{"compound": "amorphous InGaZnO4 of low density (5.24 g/cm³)", "system": "O atom (bonded to 2 In and 1 Zn; 3.21 Å from the defect) at interstitial H (charge -1; as H on metal; nearest metals Ga at 1.6 Å, Zn at 3.1 Å, Zn at 3.2 Å, Ga at 3.2 Å and Zn at 3.3 Å)", "method": "LAK on r²SCAN geometries", "remark": "such values missed their lab check; a learned potential made the glass; usually not the lowest form at this charge", "¹⁷O quadrupolar coupling constant C_Q [MHz]": 4.67}